First-principles data

Within HSE, AgBiP2S6 (space group R3) is found to have a magnetic moment per atom of 0.00 μB/atom. TlAlSe2 (space group I4/mcm) was studied in r²SCAN+rVV10, where its effective hole mass m_h* along the direction of largest mass equals 3.76 m_e, its energy separation to the next band at the valence band maximum equals 0.68 eV, its smallest vertical gap to the next band up among states near the conduction band edge equals 2.80 eV, its minimum splitting between the top two valence bands near the VBM equals 0.45 eV, its splitting between the spin-up and spin-down conduction band minima equals 0.00 eV and its splitting between the spin-up and spin-down valence band maxima equals 0.00 eV.